DFT results

orthorhombic FePtNi2 (space group No. 51), +1.2% [100] uniaxial strain by DFT (PBEsol) → d_max from Fe to its first coordination shell 2.769 Å, average Poisson strain -0.368 %
orthorhombic Fe5Co3PtNi (space group No. 38) by DFT (PBEsol) → d_max from Fe to its first coordination shell 2.629 Å
westerveldite (FeAs) by DFT (PBE) → d_max from Fe to its first coordination shell 2.495 Å
monoclinic Zr4Mo5Fe3 (space group No. 12), +2% [010] uniaxial strain by DFT (PBE) → d_max from Fe to its first coordination shell 2.661 Å, average Poisson strain -0.704 %
FeNi3B3 (space group Cc), +1.6% biaxial strain in the (001) plane by DFT (PBE) → d_max from Fe to its first coordination shell 2.176 Å, relative change in the (001) interplanar spacing -1.386 %
orthorhombic Fe7Co (space group No. 71) by DFT (PBEsol) → d_max from Fe to its first coordination shell 2.435 Å
orthorhombic Fe3C (space group No. 62), biaxially strained by -0.8% in the (001) plane by DFT (PBEsol) → d_max from Fe to its first coordination shell 1.962 Å, relative change in the (001) interplanar spacing 0.894 %
monoclinic FeRuCo2Ni2 (space group No. 6), +2% [010] uniaxial strain by DFT (PBE) → d_max from Fe to its first coordination shell 2.589 Å, average Poisson strain -0.599 %
FeCoF4 (space group Cmmm) by DFT (PBE) → d_max from Fe to its first coordination shell 2.112 Å
monoclinic Fe6Co (space group No. 12), biaxially strained by +0.8% in the (001) plane by DFT (PBE) → d_max from Fe to its first coordination shell 2.494 Å, relative change in the (001) interplanar spacing -0.545 %
FeSbAs (space group Pmn21), +0.5% biaxial strain in the (001) plane by DFT (PBE) → d_max from Fe to its first coordination shell 2.597 Å, relative change in the (001) interplanar spacing -0.167 %
monoclinic Ca2FeSbO6 (space group No. 11), at 3 GPa by DFT (PBE) (remark: not the ground state) → d_max from Fe to its first coordination shell 2.115 Å, (V − V_0)/V_0 -2.250 %
orthorhombic MnFe2Pt (space group No. 25) by DFT (PBE) → d_max from Fe to its first coordination shell 3.091 Å
Sr3Fe2O5 (space group Immm), +0.5% biaxial strain in the (001) plane by DFT (PBEsol) → d_max from Fe to its first coordination shell 1.904 Å, relative change in the (001) interplanar spacing -0.281 %
orthorhombic FeGe2 (space group No. 69), biaxially strained by -1% in the (110) plane by DFT (PBEsol) → d_max from Fe to its first coordination shell 2.515 Å, relative change in the (110) interplanar spacing 0.558 %
FeNiB2 (space group Pmn21), +2.4% biaxial strain in the (001) plane by DFT (PBE) (remark: doubtful) → d_max from Fe to its first coordination shell 2.143 Å
Fe2PtNi (space group Cmmm), -3% biaxial strain in the (010) plane by DFT (PBEsol) → d_max from Fe to its first coordination shell 2.591 Å, relative change in the (010) interplanar spacing 2.849 %
orthorhombic MoFeNi2P2 (space group No. 38) by DFT (PBEsol) → d_max from Fe to its first coordination shell 2.721 Å
monoclinic NiFe (space group No. 8), biaxially strained by +1% in the (001) plane by DFT (PBE) → d_max from Fe to its first coordination shell 2.593 Å, relative change in the (001) interplanar spacing -1.102 %
CoFe (space group Cmmm), at 4 GPa by DFT (PBEsol) → d_max from Fe to its first coordination shell 2.411 Å, (V − V_0)/V_0 -1.795 %
FeCo9 (space group Amm2) by DFT (PBE) → d_max from Fe to its first coordination shell 2.516 Å
HfFe6Ga6 (space group Immm), -1.5% biaxial strain in the (001) plane by DFT-LDA → d_max from Fe to its first coordination shell 2.522 Å, relative change in the (001) interplanar spacing 1.014 %
monoclinic VFeP2S6 (space group No. 5), at 2 GPa by rVV10 → d_max from Fe to its first coordination shell 2.662 Å, (V − V_0)/V_0 -4.862 %
FeCo7 (space group Fmmm), -1% biaxial strain in the (010) plane by DFT (PBE) → d_max from Fe to its first coordination shell 2.508 Å, relative change in the (010) interplanar spacing 1.244 %
monoclinic Cr3Fe3GaBi (space group No. 6), -4.5% [100] uniaxial strain by DFT (PBEsol) (remark: doubtful) → d_max from Fe to its first coordination shell 3.267 Å, average Poisson strain 2.428 %
orthorhombic MnFeCoNi (space group No. 25), +1.6% [100] uniaxial strain by DFT (PBEsol) → d_max from Fe to its first coordination shell 2.514 Å, average Poisson strain -0.339 %
β-FeB (space group Pnma), +1.2% biaxial strain in the (100) plane by DFT (PBE) → d_max from Fe to its first coordination shell 2.175 Å, relative change in the (100) interplanar spacing -1.397 %
Fe3Co3Ni2 (space group Pmmm), at 4 GPa by DFT (PBEsol) → d_max from Fe to its first coordination shell 2.496 Å, (V − V_0)/V_0 -1.788 %
MnFe2Co (space group Cmmm), +3% biaxial strain in the (100) plane by DFT (PBEsol) → d_max from Fe to its first coordination shell 2.445 Å, relative change in the (100) interplanar spacing -3.052 %
monoclinic MnFeCo2 (space group No. 10), biaxially strained by -1.2% in the (010) plane by DFT (PBEsol) → d_max from Fe to its first coordination shell 2.411 Å, relative change in the (010) interplanar spacing 0.863 %
berthierite (FeSb2S4) (space group Pnma) by r2SCAN meta-GGA → d_max from Fe to its first coordination shell 2.387 Å
orthorhombic Fe2Co3Ni3 (space group No. 47), biaxially strained by +3% in the (001) plane by DFT (PBEsol) → d_max from Fe to its first coordination shell 2.544 Å, relative change in the (001) interplanar spacing -4.008 %